hydrogenated amorphous silicon carbonitride (a-SiCN:H, 39 at.% H, Si36N22C28H54 cell), reaction Si-C + HBr → Si-Br + H-C of one molecule with one Si-C bond, at one 1.87 Å bond picked for a low product, with the attacked Si bonded to 1 H, 1 N and 2 C, and the leaving C to 4 Si at angles of 104°, 108° and 129° to the bond / transition-state theory on r²SCAN+rVV10 (remark: not checked against measurements; the glass is a bond-switching model; the highest of 2 saddles; no tunnelling or back reaction) / log10 of the pre-exponential factor in s⁻¹ at 25 °C, including the zero-point contribution: 12.8 / log10 of the first-order rate constant in s⁻¹ at 400 °C for a molecule adjacent to the bond: 2.0 / decadic logarithm of the rate in s⁻¹, normalised per bond, with the dissolved molecules in equilibrium with 1 bar of gas at 400 °C: -1.4 / log10 of the pre-exponential factor in s⁻¹ at 400 °C, including the zero-point contribution: 12.1 / log10 of the first-order rate constant in s⁻¹ at 900 °C for a molecule adjacent to the bond: 6.1 / decadic logarithm of the rate in s⁻¹, normalised per bond, with the dissolved molecules in equilibrium with 1 bar of gas at 900 °C: 1.7
Si27C18O45H54 model of organosilicate glass (SiCOH) with a methyl-to-silicon ratio of 2:3, reaction Si-CH3 + H2O → Si-OH + CH4 of one molecule with one Si-CH3 bond, attack at the Si of one SiO3C1 unit, 1.84 Å bond picked for low final-state energy, leaving C attached to 3 H and 1 Si at 107°, 112° and 113° to this bond / transition-state theory on r²SCAN+rVV10 (remark: not checked against measurements; the glass is a bond-switching model; no tunnelling or back reaction) / log10 of the pre-exponential factor in s⁻¹ at 25 °C, including the zero-point contribution: 13.9 / log10 of the first-order rate constant in s⁻¹ at 400 °C for a molecule adjacent to the bond: -3.2 / decadic logarithm of the rate in s⁻¹, normalised per bond, with the dissolved molecules in equilibrium with 1 bar of gas at 400 °C: -8.8 / log10 of the pre-exponential factor in s⁻¹ at 400 °C, including the zero-point contribution: 12.7 / log10 of the first-order rate constant in s⁻¹ at 900 °C for a molecule adjacent to the bond: 3.2 / decadic logarithm of the rate in s⁻¹, normalised per bond, with the dissolved molecules in equilibrium with 1 bar of gas at 900 °C: -2.7
amorphous SiOCN with 11% H (modelled as Si40O40N18C10H14), reaction Si-C + H2 → Si-H + H-C of one molecule with one Si-C bond, at one 1.83 Å bond picked as typical, with the attacked Si bonded to 1 O, 1 N and 2 C, and the leaving C to 4 Si at angles of 105°, 107° and 117° to the bond / transition-state theory on r²SCAN+rVV10 (remark: not checked against measurements; the glass is a bond-switching model; other bonds change too; no tunnelling or back reaction) / log10 of the pre-exponential factor in s⁻¹ at 25 °C, including the zero-point contribution: 8.9 / log10 of the first-order rate constant in s⁻¹ at 400 °C for a molecule adjacent to the bond: -15.2 / decadic logarithm of the rate in s⁻¹, normalised per bond, with the dissolved molecules in equilibrium with 1 bar of gas at 400 °C: -17.7 / log10 of the pre-exponential factor in s⁻¹ at 400 °C, including the zero-point contribution: 9.2 / log10 of the first-order rate constant in s⁻¹ at 900 °C for a molecule adjacent to the bond: -4.9 / decadic logarithm of the rate in s⁻¹, normalised per bond, with the dissolved molecules in equilibrium with 1 bar of gas at 900 °C: -7.5
hydrogenated amorphous silicon carbide (SiC:H) with 42% H (modelled as Si40C44H60), reaction Si-H + H2O → Si-OH + H2 of one molecule with one Si-H bond, at one 1.49 Å bond picked for a low product, with the attacked Si bonded to 1 H and 3 C, and the leaving H to 1 Si / transition-state theory on r²SCAN+rVV10 (remark: not checked against measurements; the glass is a bond-switching model; no tunnelling or back reaction) / log10 of the pre-exponential factor in s⁻¹ at 900 °C, including the zero-point contribution: 12.5
fluorosilicate glass (SiOF) with 7% F (modelled as Si36F8O68), reaction Si-F + H2 → Si-H + HF of one molecule with one Si-F bond, at one 1.59 Å bond picked for a low transition state, with the attacked Si bonded to F at 1.59, O at 1.61, O at 1.61 and O at 1.61 Å, and the leaving F to 1 Si / transition-state theory on r²SCAN+rVV10 (remark: not checked against measurements; the glass is a bond-switching model; no tunnelling or back reaction) / log10 of the pre-exponential factor in s⁻¹ at 900 °C, including the zero-point contribution: 10.1
borophosphosilicate glass with three B and two P to 14 Si (modelled as Si28B6P4O75), reaction P=O + NH3 → P(NH2)-OH of one molecule with one P=O bond, at one 1.45 Å bond picked for a low transition state, with the attacked P bonded to O at 1.45, O at 1.56, O at 1.57 and O at 1.58 Å, and the double bond's O to P at 1.45 Å, the 2nd of 2 such / transition-state theory on r²SCAN+rVV10 (remark: not checked against measurements; the glass is a bond-switching model; no tunnelling or back reaction) / log10 of the pre-exponential factor in s⁻¹ at 25 °C, including the zero-point contribution: 12.9 / log10 of the first-order rate constant in s⁻¹ at 400 °C for a molecule adjacent to the bond: 1.3 / decadic logarithm of the rate in s⁻¹, normalised per bond, with the dissolved molecules in equilibrium with 1 bar of gas at 400 °C: -2.1 / log10 of the pre-exponential factor in s⁻¹ at 400 °C, including the zero-point contribution: 11.9 / log10 of the first-order rate constant in s⁻¹ at 900 °C for a molecule adjacent to the bond: 5.5 / decadic logarithm of the rate in s⁻¹, normalised per bond, with the dissolved molecules in equilibrium with 1 bar of gas at 900 °C: 1.2
organosilicate glass (SiCOH) with CH3/Si = 1 (Si22C22O33H66 model), reaction Si-O + H2 → Si-H + H-O of one molecule with one Si-O bond, one typical bond, r = 1.63 Å, θ(Si–O–Si) = 133°, nearest neighbors of attacked Si: 3 O and 1 C, of leaving O: 2 Si / transition-state theory on r²SCAN+rVV10 (remark: not checked against measurements; the glass is a bond-switching model; no tunnelling or back reaction) / log10 of the pre-exponential factor in s⁻¹ at 900 °C, including the zero-point contribution: 10.6
low-k organosilicate glass (SiCOH) with a 1:3 CH3:Si ratio (Si30C10O55H30 supercell), reaction Si-O + HCl → Si-Cl + H-O of one molecule with one Si-O bond, for cleavage of one 1.62 Å bond selected for a low transition-state energy, where the attacked Si has 4 O neighbors and the departing O has 2 Si neighbors, with an Si–O–Si angle of 122° / transition-state theory on r²SCAN+rVV10 (remark: not checked against measurements; the glass is a bond-switching model; no tunnelling or back reaction) / log10 of the pre-exponential factor in s⁻¹ at 25 °C, including the zero-point contribution: 11.9 / log10 of the first-order rate constant in s⁻¹ at 400 °C for a molecule adjacent to the bond: 3.0 / decadic logarithm of the rate in s⁻¹, normalised per bond, with the dissolved molecules in equilibrium with 1 bar of gas at 400 °C: -0.7 / log10 of the pre-exponential factor in s⁻¹ at 400 °C, including the zero-point contribution: 11.6 / log10 of the first-order rate constant in s⁻¹ at 900 °C for a molecule adjacent to the bond: 6.5 / decadic logarithm of the rate in s⁻¹, normalised per bond, with the dissolved molecules in equilibrium with 1 bar of gas at 900 °C: 1.9
PSG with a 1:8 P:Si atomic ratio (modeled as Si32P4O74), reaction P-O + H2O → P-OH + H-O of one molecule with one P-O bond, at one 1.58 Å bond picked for a low transition state and for a low product, with the attacked P bonded to 4 O, and the leaving O to 1 P and 1 Si at an angle of 147° to the bond / transition-state theory on r²SCAN+rVV10 (remark: not checked against measurements; the glass is a bond-switching model; the highest of 2 saddles; the H passes by way of another atom; a higher saddle may lie on the way; no tunnelling or back reaction) / log10 of the pre-exponential factor in s⁻¹ at 900 °C, including the zero-point contribution: 12.8
amorphous SiO2 of low density, reaction Si-O + H2O → Si-OH + H-O of one molecule with one Si-O bond, at one 1.63 Å bond picked as typical, with the attacked Si bonded to 4 O, and the leaving O to 2 Si at an angle of 127° to the bond / transition-state theory on r²SCAN+rVV10 (remark: not checked against measurements; the glass is a bond-switching model; no tunnelling or back reaction) / log10 of the pre-exponential factor in s⁻¹ at 25 °C, including the zero-point contribution: 11.4 / log10 of the first-order rate constant in s⁻¹ at 400 °C for a molecule adjacent to the bond: -3.2 / decadic logarithm of the rate in s⁻¹, normalised per bond, with the dissolved molecules in equilibrium with 1 bar of gas at 400 °C: -5.6 / log10 of the pre-exponential factor in s⁻¹ at 400 °C, including the zero-point contribution: 10.7 / log10 of the first-order rate constant in s⁻¹ at 900 °C for a molecule adjacent to the bond: 2.5 / decadic logarithm of the rate in s⁻¹, normalised per bond, with the dissolved molecules in equilibrium with 1 bar of gas at 900 °C: -1.0
amorphous Si4O5N2, reaction Si-N + HF → Si-F + H-N of one molecule with one Si-N bond, at one 1.71 Å bond picked as typical, with the attacked Si bonded to 1 O and 3 N, and the leaving N to 3 Si at angles of 113° and 119° to the bond / transition-state theory on r²SCAN+rVV10 (remark: not checked against measurements; a learned potential made the glass; the attacked bond doesn't fully break; no tunnelling or back reaction) / log10 of the pre-exponential factor in s⁻¹ at 900 °C, including the zero-point contribution: 12.4
Si36O75H6 model of amorphous SiO2 with a 1:6 OH-to-Si ratio, reaction Si-OH + H2 → Si-H + H2O of one molecule with one Si-OH bond, attack at Si in 4-fold O coordination, leaving O attached to 1 H and 1 Si with a bond angle of 114°, at one 1.62 Å bond selected for a low-energy TS / transition-state theory on r²SCAN+rVV10 (remark: not checked against measurements; the glass is a bond-switching model; the highest of 2 saddles; no tunnelling or back reaction) / log10 of the pre-exponential factor in s⁻¹ at 25 °C, including the zero-point contribution: 9.9 / log10 of the first-order rate constant in s⁻¹ at 400 °C for a molecule adjacent to the bond: -7.6 / decadic logarithm of the rate in s⁻¹, normalised per bond, with the dissolved molecules in equilibrium with 1 bar of gas at 400 °C: -10.6 / log10 of the pre-exponential factor in s⁻¹ at 400 °C, including the zero-point contribution: 9.8 / log10 of the first-order rate constant in s⁻¹ at 900 °C for a molecule adjacent to the bond: -0.3 / decadic logarithm of the rate in s⁻¹, normalised per bond, with the dissolved molecules in equilibrium with 1 bar of gas at 900 °C: -3.4
carbon-bridged OSG (SiCOH) with bridging CH2:O = 1:3 (model Si32C16O48H32), reaction Si-O + H2O → Si-OH + H-O of one molecule with one Si-O bond, for one representative 1.63 Å Si–O bond, attacked Si coordinated by 4 O, leaving O by 2 Si, Si–O–Si angle 144° / transition-state theory on r²SCAN+rVV10 (remark: not checked against measurements; the glass is a bond-switching model; rough, as the saddle's unstable mode wasn't resolved; no tunnelling or back reaction) / log10 of the pre-exponential factor in s⁻¹ at 25 °C, including the zero-point contribution: 10.8 / log10 of the first-order rate constant in s⁻¹ at 400 °C for a molecule adjacent to the bond: -3.6 / decadic logarithm of the rate in s⁻¹, normalised per bond, with the dissolved molecules in equilibrium with 1 bar of gas at 400 °C: -6.8 / log10 of the pre-exponential factor in s⁻¹ at 400 °C, including the zero-point contribution: 10.5 / log10 of the first-order rate constant in s⁻¹ at 900 °C for a molecule adjacent to the bond: 2.3 / decadic logarithm of the rate in s⁻¹, normalised per bond, with the dissolved molecules in equilibrium with 1 bar of gas at 900 °C: -1.9
Si2N2O in the amorphous state, reaction Si-O + H2 → Si-H + H-O of one molecule with one Si-O bond, one typical bond, r = 1.65 Å, θ(Si–O–Si) = 115°, nearest neighbors of attacked Si: 1 O and 3 N, of leaving O: 2 Si / transition-state theory on r²SCAN+rVV10 (remark: not checked against measurements; a learned potential made the glass; no tunnelling or back reaction) / log10 of the pre-exponential factor in s⁻¹ at 25 °C, including the zero-point contribution: 12.5 / log10 of the first-order rate constant in s⁻¹ at 400 °C for a molecule adjacent to the bond: -7.2 / decadic logarithm of the rate in s⁻¹, normalised per bond, with the dissolved molecules in equilibrium with 1 bar of gas at 400 °C: -17.6 / log10 of the pre-exponential factor in s⁻¹ at 400 °C, including the zero-point contribution: 12.4 / log10 of the first-order rate constant in s⁻¹ at 900 °C for a molecule adjacent to the bond: 1.1 / decadic logarithm of the rate in s⁻¹, normalised per bond, with the dissolved molecules in equilibrium with 1 bar of gas at 900 °C: -7.3
Si3N4 in the amorphous state, reaction Si-N + NH3 → Si-NH2 + H-N of one molecule with one Si-N bond, local geometry of one site picked for low-energy transition and final states: 1.65 Å bond from the attacked Si (4 N ligands) to the leaving N (bound to 3 Si, angles to the bond 118° and 132°) / transition-state theory on r²SCAN+rVV10 (remark: not checked against measurements; a learned potential made the glass; the attacked bond doesn't fully break; no tunnelling or back reaction) / log10 of the pre-exponential factor in s⁻¹ at 900 °C, including the zero-point contribution: 13.7
silicon-rich amorphous SiN:H containing 13 at.% hydrogen (modeled as Si52N56H16), reaction Si-Si + H2O → Si-OH + H-Si of one molecule with one Si-Si bond, one bond selected for low TS energy, r = 2.6 Å, CN(attacked Si) = 2 N + 2 Si, CN(leaving Si) = 1 N + 3 Si, angles to the bond at the leaving atom 109°, 112° and 126° / transition-state theory on r²SCAN+rVV10 (remark: not checked against measurements; the glass is a bond-switching model; no tunnelling or back reaction) / log10 of the pre-exponential factor in s⁻¹ at 25 °C, including the zero-point contribution: 13.5 / log10 of the first-order rate constant in s⁻¹ at 400 °C for a molecule adjacent to the bond: 6.0 / decadic logarithm of the rate in s⁻¹, normalised per bond, with the dissolved molecules in equilibrium with 1 bar of gas at 400 °C: 3.9 / log10 of the pre-exponential factor in s⁻¹ at 400 °C, including the zero-point contribution: 12.4 / log10 of the first-order rate constant in s⁻¹ at 900 °C for a molecule adjacent to the bond: 8.3 / decadic logarithm of the rate in s⁻¹, normalised per bond, with the dissolved molecules in equilibrium with 1 bar of gas at 900 °C: 4.3